1. LiVTe2 (P63/mmc), +2% biaxial strain in the (0001) plane: HSE06 calculated band gap 0.41 eV